LDA run on monoclinic Mg2N3Ta in C2/c finished: m_h* (harmonic average over directions) = 0.596 m₀
r²SCAN run on HfNb3Co8Al4 in Pm-3m (remark: doubtful: it includes the strain energy of another functional's geometry) finished: E_form = -0.51 eV per atom